DFT results

When the dissociative step Si2Cl6* → 2 SiCl3* on the Si-terminated NbSi2(10-12) slab precovered to 3.9 Si nm⁻² (lateral cell area: 1.53 nm²) is calculated with harmonic transition-state theory on optB88-vdW//rev-vdW-DF2 (remark: the same calculation in rev-vdW-DF2 missed its lab check on clean surfaces' barriers; the surface itself rearranges; the search may have missed a lower arrangement of the layer; DFT didn't follow the whole path), the log10 of the site-normalized backward rate constant in s⁻¹ at unit coverages, 300 °C is -4.9. When substitutional F on the O site neighboring substitutional Y on the Zr site in ordered Hf0.5Zr0.5O2 [Pc] (polar orthorhombic phase, Hf and Zr in alternate (001) planes, charge -1, spin 1/2, on the O site with 1 Hf and 2 Zr at a mean 2.11 Å, about C1 symmetry, nucleus: F with 1 Zr at 2.19 Å, 1 Hf at 2.21 Å and 1 Y at 2.34 Å, part of the defect, 2.19 Å from the atom with the most spin) is calculated with DFT-HSE06 (remark: this charge is never the stable one; in a test radical the isotropic part was over 25% off the all-electron value), the smallest-magnitude principal value of the ¹⁹F hyperfine tensor is -14.1 MHz, the middle-magnitude ¹⁹F HFC tensor principal component is 14.6 MHz, the largest-magnitude principal value of the ¹⁹F hyperfine tensor is -14.9 MHz and the core contribution to the ¹⁹F Fermi-contact hyperfine coupling is -2.85 MHz. We ran DFT-PBEsol on migration of the Fe interstitial in wurtzite ZnO (path: the lowest for long-range travel within one plane, charge +2) (remark: a rival form or path lies close; the supercell may bias an open shell's anisotropy; not checked against measurements) and found that its minimum eigenvalue of ΔP_ij = P_ij(saddle) − ⟨P_ij(ground state)⟩, averaged over orientations, P being the elastic dipole tensor (positive for expansion) is 1.7 eV, its ΔP_2 (ΔP_1 ≤ ΔP_2 ≤ ΔP_3), principal values of the saddle-point elastic dipole minus the orientation-averaged ground-state dipole, positive = expansive is 2.6 eV and its largest principal value of the saddle-point elastic dipole tensor relative to the orientationally averaged ground-state dipole tensor (positive for lattice expansion) is 4.6 eV. We ran RPBE on r2SCAN geometries on B_i in amorphous TiB2 (largest interstitial voids as initial sites, relaxed, arithmetic mean over sites) (remark: not checked against measurements; a learned potential made the glass; the glass settled further at some sites) and found that its dissolution energy relative to bulk B is -0.27 eV. We ran DFT-r2SCAN on a Fe interstitial defect in ordered In0.25Al0.75P [P-43m] (atomically ordered alloy) and found that its r_min(Fe–P), charge state q = +3 is 2.31 angstrom, its r_min(Fe–P), charge state q = +2 is 2.33 angstrom, its r_min(Fe–P), charge state q = +1 is 2.28 angstrom and its r_min(Fe–P), charge state q = 0 is 2.30 angstrom. We ran DD-r2SCAN on substitutional C on the Si site neighboring substitutional F on the O site in α-quartz SiO2 [P3221] (net spin moment: 0 μB for charge +1, 1 μB for charge 0, metastable defect configuration for charge 0) (remark: such values missed their lab check) and found that its energy released on relaxing charge state +1 from the equilibrium geometry of charge state 0 to its own is 2.78 eV, its S (q = +1, from the q = 0 geometry) is 50, its effective phonon energy ħΩ in charge state +1, along the +1/0 configuration coordinate is 52 meV, its energy released on relaxing charge state 0 from the equilibrium geometry of charge state +1 to its own is 2.19 eV, its S (q = 0, from the q = +1 geometry) is 35 and its effective phonon energy ħΩ in charge state 0, along the +1/0 configuration coordinate is 57 meV. We ran RPBE//r2SCAN+rVV10 on the etch step PF3(g) → F (on 2 Mo) + PF2 (near the surface, with no covalent bond to it) (PF3 breaking its P-F bond) on S-deficient monolayer MoS2 lacking one in 16 of the top-layer S atoms (1.40 nm² slab model) (remark: not checked against measurements; its electronic state is in doubt) and found that its E_act (adsorbed reactants → TS) is 1.97 eV, its E(TS) − E(separated reactants) is 2.09 eV, its energy barrier for the reverse reaction is 0.26 eV and its overall activation energy (maximum energy increase from any state to any subsequent state) is 2.09 eV. When the reaction Pt(CH3)3Cp(g) + 23 O3(g) → Pt(s) + 8 CO2(g) + 23 O2(g) + 7 H2O(g) is calculated with r2SCAN+rVV10//rev-vdW-DF2 (remark: this method missed its lab check, putting depositions too far uphill), the reaction energy without zero-point or thermal corrections is -90.31 eV, the thermodynamic driving force as ΔG of reaction at 200 °C, each gas at 1 bar is -99.29 eV, the thermodynamic driving force as ΔG of reaction at 300 °C, each gas at 1 bar is -101.26 eV and the thermodynamic driving force as ΔG of reaction at 400 °C, each gas at 1 bar is -103.17 eV. We ran DFT-r2SCAN on an interstitial metal impurity, Sb, in hydrogenated amorphous Si with 10 at.% H (Fermi energy at midgap) (remark: not checked against measurements; a learned potential made the glass; no lower charge was tried; the cell was lower at charge 0, which isn't counted) and found that its thermodynamically stable charge state is -1 e. When an ordered monolayer of the sulfonic acid C12H26O3S (R-SO3H → RSO3* + ½ H2, R = dodecyl) on bare Ni(111) (3.21 molecules per nm², 1 per cell) is calculated with BEEF-vdW on rev-vdW-DF2 geometries (remark: not checked against measurements; uncertain by about 0.2 μB), the FM slab spin moment difference, coated minus uncoated is 0.2 μB per molecule. We ran DFT-r2SCAN on Zn/Hf co-doped zinc-blende Al0.75Sc0.25N (4.17% Zn and 4.17% Hf, as fractions of cation sites) (zero pressure, one Al32Sc12Hf2Zn2N48 SQS) (remark: not checked against measurements) and found that its relative energy with respect to the wurtzite phase is 106.6 meV per formula unit. When an extra Re atom in amorphous W64B20N16 (relaxed from the largest voids, mean over sites) is calculated with DFT-r2SCAN (remark: a learned potential made the glass), the q_Bader(Re) at the energy minimum is -0.01 e, the QTAIM atomic volume of Re at the equilibrium position is 15.6 Å^3, the magnetic moment of Re at its equilibrium site is 0 Bohr magnetons and the first-neighbour distance of the Re atom at its local energy minimum is 2.04 angstrom. We ran RPBE//rev-vdW-DF2 on the reaction Hf(N(CH3)2)4* + H* → Hf(N(CH3)2)3* + HN(CH3)2* on Hf/N-terminated HfN(100) (remark: this method puts whole depositions too far uphill) and found that its ΔE_rxn (species adsorbed separately) is -0.02 eV. We ran r2SCAN+rVV10 on trimethylgallium, Ga(CH3)3, on bare Re(0001) (0.95 intact molecules per nm²) (remark: this method missed its lab check; at best metastable, as a reacted form is lower in r2SCAN+rVV10) and found that its E_ad (negative values indicate attraction to the surface) is -1.87 eV. When an O atom (bonded to 2 In and 2 Zn; 2.36 Å from the defect) at an O vacancy (charge +2; the missing O was bonded to 2 In, 1 Ga and 1 Zn; nearest metals Ga at 1.6 Å, Zn at 1.9 Å, In at 2.5 Å, In at 2.7 Å and In at 3.3 Å) in non-crystalline In–Ga–Zn oxide with [In]:[Ga]:[Zn] = 2:1:2 is calculated with DFT-r2SCAN (remark: not checked against measurements; a learned potential made the glass; includes a lasting rearrangement of the glass; without the cell's charged background, about 0.2 eV higher per unit of positive charge; with the core hole its sign may differ), the initial-state O 1s core-level shift (CLS) from the mean O binding energy in the defect-free film is -0.24 eV and the change in the atom's initial-state O 1s binding energy on introducing the defect is 0.39 eV. When the reactant complex of the gas-phase abstraction Ru(C2H5)Cp(CO)2 + Cl → Ru(CH3CH)Cp(CO)2 + HCl (doublet) is calculated with PBE0-D3(BJ)//ωB97X-D3(BJ) (remark: not checked against measurements), the ΔH_298 with respect to the isolated reactants is -90.3 kJ mol⁻¹. We ran DFT-r2SCAN on Ca on Al's site next to F on O's site in α-Al2O3 [R-3c] (in its lowest form at each charge) (remark: the supercell may bias an open shell's anisotropy; not checked against measurements) and found that its gradient of formation energy against tensile biaxial strain, (001) plane, charge +1, p-type limit (E_F at VBM) is -282 meV/%, its dE_f/dε for uniaxial stress ∥ [100] (ε > 0 in tension, q = +1, E_F = E_VBM, min. over orientations) is -142 meV/% and its strain coefficient of the formation energy (tension positive) for uniaxial loading along [100] with free lateral relaxation, most positive over orientations, charge +1, Fermi level at E_V is -60 meV/%. We ran harmonic transition-state theory on r2SCAN+rVV10//rev-vdW-DF2 on the reaction Mo(HBr)(NH2)Br* → Mo(NH2)Br* + HBr* on Mo/N-terminated β-Mo2N(001) (remark: the same calculation in rev-vdW-DF2 missed its lab check on barriers; the program warned about an electronic state) and found that its log10 of the site-normalized backward rate constant in s⁻¹ at unit coverages, 300 °C is 11.0. When a Si atom (in C3H9Si; bonded to 3 C, and to Ge of the surface) of the adsorbed product of the step Ge-H* + SiMe3(NMe2) → Ge-SiMe3* + HNMe2 on Ge(111), with one H on each top Ge atom (coverage 0.80 per nm²) is calculated with HSE06 ΔSCF on r2SCAN+rVV10 geometries (remark: not checked against measurements; the product may have lower forms), the Si 2p3/2 core-level shift relative to Si bonded to N and 3 C in gas-phase SiMe3(NMe2) is -1.32 eV. We ran HSE06 on r2SCAN+rVV10 geometries on the nonpolar Pbcn phase of HfO2 with 3.12% cation-site La and 1.56% anion-site H substitution (zero pressure, one Hf31LaO63H SQS) (remark: not checked against measurements) and found that its energy relative to the polar o-phase (Pca2_1) is 0.5 meV per formula unit. We ran DD-PBE0 on HSE06 geometries on substitutional Ni on the Si site in sinoite (Si2N2O) (charge -2, spin 1, about C1 symmetry, nucleus: N with 2 Si at 1.64 to 1.65 Å and 1 Ni at 1.93 Å, 1.93 Å from the atom with the most spin) and found that its isotropic ¹⁴N hfcc is 2.27 MHz, its ¹⁴N dipolar HFCC A_dip (A∥ = A_iso + 2A_dip) is 1.07 MHz and its integrated spin magnetization in the atom's Voronoi volume is 0.034 electrons. When substitutional Zr on the Ti site in TiB2 [P6/mmm] is calculated with PBEsol on r2SCAN geometries (remark: not checked against measurements; may not be converged with the cell's size), the solution energy of Zr relative to bulk Zr and bulk Ti is 0.71 eV. We ran DFT-r2SCAN on Co in place of Al at the coincident-lattice interface between the Al-terminated (001) face of θ-CuAl2 and the N-terminated (0001) face of WC-type TaN (most favorable segregation site, 1 solute per 1.08 nm², supercell with 3:15 surface cells, rotation angle 15°, in-plane strains in TaN of 0.1% and -3.7%) (remark: an idealized interface, with no sites tried inside the TaN) and found that its minimum Co-Al distance from the solute is 2.44 angstrom, its minimum Co-Cu distance from the solute is 2.51 angstrom, its atoms-in-molecules (AIM) charge of the Co solute atom is -1.68 e, its μ_Hirshfeld(Co solute) is 0.88 Bohr magnetons and its V_Voronoi of the Co solute is 14.0 Å^3. We ran LAK ΔSCF on r2SCAN geometries on an O atom (neighbours Ga at 1.88 Å (which has 4 O), In at 2.17 Å (5 O), In at 2.19 Å (6 O), In at 2.29 Å (6 O)) in amorphous indium-gallium oxide (3:1 In:Ga) (undefected host, quenched structure no. 5) (remark: not checked against measurements; a learned potential made the glass) and found that its ΔE_B(O 1s) with respect to the pristine-film O average is 0.59 eV.